DFT results

amorphous In-Ga-Zn oxide (In:Ga:Zn = 1:3:2), metal with a share of the trapped electrons at interstitial H (charge -1; with two electrons trapped on metals)
functional: r²SCAN ΔSCF
remark: not checked against measurements; a learned potential made the glass; some sites include a lasting rearrangement of the glass; most sites are probably less stable than at charge +1
site-to-site variation (1σ) in the Ga 2p core-level shift across the 20 sites where the atom in question is Ga: 0.27 eV
site-to-site variation (1σ) in the Zn 2p core-level shift across the 6 sites where the atom in question is Zn: 0.27 eV

amorphous 1:3:6 indium-gallium-zinc oxide, metal atom (of those within 4 Å) whose 1s level changes most at an O vacancy (charge +2)
functional: LAK ΔSCF on r²SCAN geometries
remark: not checked against measurements; a learned potential made the glass; most sites include a lasting rearrangement of the glass
site-to-site variation (1σ) in the Ga 2p core-level shift across the 7 sites where the atom in question is Ga: 0.40 eV
site-to-site variation (1σ) in the In 3d core-level shift across the 6 sites where the atom in question is In: 0.26 eV

low-density non-crystalline InGaZnO₄ (mass density 5.53 g/cm³), metal with a share of the trapped electrons at an O vacancy holding one H (charge -1; with two electrons trapped on metals)
functional: HSE06 ΔSCF on r²SCAN geometries
remark: not checked against measurements; a learned potential made the glass; some sites may ionize in a larger cell; some sites include a lasting rearrangement of the glass; most sites are probably less stable than at charge +1
site-to-site variation (1σ) in the Ga 2p core-level shift across the 5 sites where the atom in question is Ga: 0.32 eV

amorphous indium gallium oxide with an atomic In:Ga ratio of 3:1, metal atom (of those within 4 Å) whose 1s level changes most at an O vacancy (charge +2)
functional: r²SCAN ΔSCF
remark: not checked against measurements; a learned potential made the glass; some sites aren't minima in HSE06; some sites include a lasting rearrangement of the glass
site-to-site variation (1σ) in the Ga 2p core-level shift across the 8 sites where the atom in question is Ga: 0.35 eV
site-to-site variation (1σ) in the In 3d core-level shift across the 27 sites where the atom in question is In: 0.25 eV

amorphous 1:1:2 indium-gallium-zinc oxide, metal atom (of those within 4 Å) whose 1s level changes most at interstitial H (charge +1)
functional: r²SCAN ΔSCF
remark: not checked against measurements; a learned potential made the glass; some sites include a lasting rearrangement of the glass
site-to-site variation (1σ) in the Ga 2p core-level shift across the 11 sites where the atom in question is Ga: 0.20 eV
site-to-site variation (1σ) in the In 3d core-level shift across the 6 sites where the atom in question is In: 0.25 eV
site-to-site variation (1σ) in the Zn 2p core-level shift across the 17 sites where the atom in question is Zn: 0.28 eV